DFT results

When TiO2(B) in C2/m is calculated with vdW-DF-cx, the energy difference ΔE relative to the anatase polymorph is -1.03 meV per atom.